Calculated properties

According to LC-ωPBE-D3(BJ)/SMD//B3LYP-D4, aqueous-phase rupture of the Si–O linkage by the OH⁻ ion in zirconium silicate modeled as the cluster SiF3-OZr(OH)3 (3 further explicit waters, etchant at 1 mol/L, associative path) (remark: this method missed its lab check; includes the metal's uptake of water; the metal may hold too few waters; forms with a further bridge, which can be much lower, were left out) has a G(INT3, adduct) − G(separated reactants) at 25 °C of -83.1 kJ/mol, a TS4 Gibbs energy ΔG referenced to the separate reactants at 25 °C (Si–O bond rupture) of -46.0 kJ/mol and a Gibbs energy ΔG of the post-reactive complex relative to the reactants at infinite separation (25 °C) of -78.3 kJ/mol.
At the DFT (PBEsol) level, the band of the bend of OH bonded to two Zn (mixed with the W-F stretch of F bonded to W; the lower in wavenumber of 2 such; one mode per cell) at the reacting site before the step O-H* + O-WF5* → (O)2WF4* + HF (earlier: WF6 binds at O-H and loses F as HF) on a-InGaZnO4 (6.9 OH/nm²) (1.2 nm² cell) (remark: such values missed their lab check in r2SCAN+rVV10; one small patch, and a learned potential made the glass) shows a harm. freq. of 666 cm-1.
At the r²SCAN+rVV10 level, polar orthorhombic (Pca21) Hf0.5Zr0.5O2 with Ca on 6.25% of the cation sites and Ta on 12.5% of the cation sites (stress-free, one quasi-random Hf13Zr13Ta4Ca2O64 cell, lowest unconstrained path found for polarization reversal in 32 formula units) shows a transition-state cell volume normalized per cation site of 33.61 Å3 and a calculated energy gap (at the transition state) of 4.20 eV.
At the r²SCAN+rVV10//rev-vdW-DF2 level, the reaction Rh(EtCp)(cod)* → Rh(cod)* + (EtCp)* on Rh(111) precovered with 1.3 (EtCp) per nm² (1.57 nm² cell, cod: 1,5-cyclooctadiene) (remark: the same calculation in rev-vdW-DF2 missed its lab check on clean surfaces' barriers; the energy of spin polarization is rev-vdW-DF2's; the path may rise further; only an estimate, as no saddle converged; the slab's lower magnetic state isn't used) shows a reaction barrier measured from the adsorbed reactant of 0.90 eV.
According to B3LYP-D4/C-PCM, the first intermediate in the aqueous cleavage of the Si-N bond of SiF3-N(SiH3)2 (a cluster model of silicon nitride) by F⁻ (4 further explicit waters, etchant at 1 mol/L, associative path; at this point: adduct) has a length of the Si–N bond to the leaving group of 1.733 Å.
According to r²SCAN+rVV10, the etch step (*O)2Si(OH)2 + HF(g) + MeOH(g) → (*O)2SiF(OH) + CH3OH(g) + H2O(g) (HF replacing OH, with MeOH as the proton's relay) on α-quartz SiO2(0001) with 9.7 geminal OH groups per nm² (1.44 nm² cell) (remark: not checked against measurements) has a co-adsorption energy of both molecules before reaction (negative if bound) of -1.21 eV, a reaction energy from the separated reactants to the separated products of -0.02 eV, a minimum ΔE_rxn over the sites sampled (separated reactants → separated products) of -0.12 eV, an E(adsorbed products) − E(separated reactants) of -1.08 eV and a desorption energy of the two gaseous products together of 1.06 eV.
According to r²SCAN+rVV10, B3-type AlN with cation-site occupancies of 8.33% B and 8.33% Y (stress-free, one quasi-random Al40B4Y4N48 cell) has a cell volume normalised by the number of cation sites of 21.00 Å3.
At the r²SCAN-D4/SMD//B3LYP-D4 level, Si(OH)F2-OH + H2O (H3PO4-assisted) in water, Si-O bond cleavage (3 further explicit waters, etchant at 1 mol/L, associative path) (remark: this method missed its lab check) shows a Gibbs free energy change at 25 °C from the separated reactants to transition state 1 (Si-O bond-forming step) of 31.9 kJ/mol, a free-energy difference at 25 °C (first intermediate, an adduct, minus separated reactants) of 29.2 kJ/mol, a Gibbs free energy of the second transition state (H transfer) relative to the separated reactants at 25 °C of 25.2 kJ/mol, a G(INT3, adduct) − G(separated reactants) at 25 °C of 19.4 kJ/mol, a TS4 Gibbs energy ΔG referenced to the separate reactants at 25 °C (Si–O bond rupture) of 25.0 kJ/mol and a Gibbs energy ΔG of the post-reactive complex relative to the reactants at infinite separation (25 °C) of 2.2 kJ/mol.